Simulation summary

MoNi3Si5 (P3m1) by LDA (remark: doubtful: it includes the strain energy of another functional's geometry) -> formation energy per atom -0.36 eV/atom
tetragonal FeRh4ZnSn2 (P4/mmm, #123) by PBEsol (remark: not the ground state) -> DOS within ~0.2 eV of EF 0.630 states/eV per atom, spin polarization P close to the Fermi level -59.86 %, max. atomic spin moment ms 3.081 μB, magnetocrystalline anisotropy per atom (positive favours an easy axis over an easy plane) -0.053 meV per atom, Ku -0.575 MJ/m³, local orbital moment on the most magnetic species 0.105 μB
orthorhombic AgTiSnS4 (Imma, #74), -2% uniaxial strain parallel to [001] by LDA -> DOS within ~0.4 eV of EF 0.331 states/eV per atom
tetragonal Lu4FeZn3 (P4/mmm, #123) by PBEsol -> crystal density 10.30 g/cc, average nearest-neighbor distance 2.895 Å, a 3.325 Å, unit-cell parameter c 13.88 Å, first-shell ⟨d⟩ at the Lu site 3.058 Å
monoclinic ZnCdHg4S2Se4 (Cm, #8), under biaxial strain of +1.5% in the (100) plane by HSE06 -> calculated electronic band gap 0.60 eV
monoclinic TaTiW4 (C2/m, #12) by r2SCAN -> crystal density 16.40 g/cc, average nearest-neighbor distance 2.730 Å, a 10.17 Å, cell length b 3.179 Å, unit-cell parameter c 6.354 Å, lattice parameter β (conventional cell) 108.2 °
tetragonal Ru3Co2 (I4/mmm, #139), +2.4% uniaxial strain parallel to [001] by PBEsol+DMFT -> max. long-lived d moment (PM state) 0.545 μB, largest instantaneous d-shell magnetic moment 1.589 μB, quasi-particle mass in units of the bare band mass 1.653
rhombohedral InGa6P3As4 (R3m, #160), under biaxial strain of +1% in the (0001) plane by HSE06 -> calculated Eg^dir 1.436 eV
MnCdAl2 (I4/mmm) by PBEsol -> DOS within ~0.4 eV of EF 0.351 states/eV per atom, max. atomic spin moment ms 2.475 μB, magnetocrystalline anisotropy per atom (positive favours an easy axis over an easy plane) -0.050 meV per atom, Ku -0.523 MJ/m³, local orbital moment on the most magnetic species 0.022 μB
ZnAc2O4 (I4/mmm), +0.5% biaxial strain in the (001) plane by PBEsol -> effective mass of electrons 0.49 m0
rhombohedral Al3VO7 (R3m, #160), same cell size and shape as Ga3VO7 by r2SCAN -> direction-averaged hole mass mh (harmonic mean) 2.307 m0
monoclinic PtAuAg10 (Cm, #8), -0.8% uniaxial strain parallel to [010] by PBEsol -> DOS within ~0.4 eV of EF 0.291 states/eV per atom, ΔE vs. the undeformed cell 0.491 meV per atom, uniaxial stress (+ tensile, − compressive) -1.306 GPa
monoclinic AgAlTe2 (Cm, #8) by HSE12 -> calculated electronic band gap 0.00 eV; vs observed: AgAlTe2 (I-42d): band gap = 2.27 eV
trigonal FeNi2 (P-3m1, #164) by EAM (force field) -> volume per atom 11.1 Å3/atom
tetragonal BeNa2GeO4 (I-4, #82) by SevenNet-0 (machine-learned potential) -> formation energy per atom -2.06 eV/atom
orthorhombic Ta2Co3NiSi4 (C222, #21) by PBEsol -> volume per atom 12.4 Å3/atom
D022-Mn3Ga by r2SCAN (remark: not the ground state) -> crystal density 7.559 g/cc, average nearest-neighbor distance 2.593 Å, a 3.851 Å, unit-cell parameter c 6.950 Å, minimum pair distance r_min around Ga sites 2.593 Å; vs observed: density = 7184 kg/m³ (tetragonal, 300 K, from X-ray cell), a = 3.91, c = 7.1 Å (tetragonal)
monoclinic BaSiAs2O8 (C2/m, #12) by PBEsol -> volume per atom 13.4 Å3/atom
tetragonal ErFeGa5 (P4/mmm, #123) by PBEsol+DMFT -> max. long-lived d moment (PM state) 0.335 μB, largest instantaneous d-shell magnetic moment 1.743 μB, quasi-particle mass in units of the bare band mass 1.302
tetragonal EuAgTeF (P4/nmm, #129) by PBEsol -> magnetic moment 1.75 μ_B/atom
triclinic TeSe (P1, #1) by HSE06+D3 -> longest Se–neighbour distance in the first coordination sphere 2.592 Å
cubic NpN (Fm-3m, #225) by LDA -> DOS within ~0.2 eV of EF 2.019 states/eV per atom, mean Fermi speed 1.630 10⁵ m/s, spin polarization P close to the Fermi level 69.74 %, shear modulus (VRH average) 85.42 GPa, Young's modulus E in the Hill approximation 227.3 GPa, stiffness matrix element C11 431.6 GPa
MgMn2SnO6 (R3) by MACE-MPA-0 (machine-learned potential) -> stiffness matrix element C44 52.97 GPa, ν_VRH 0.327, longitudinal wave velocity of the polycrystalline aggregate 6.696 km/s, transverse sound velocity vt of the polycrystalline aggregate 3.396 km/s, Debye temperature (elastic) 505.9 K
rhombohedral BiZnPTe (R-3m, #166), same cell size and shape as YZnPTe by rev-vdW-DF2 -> calculated Eg^dir 0.294 eV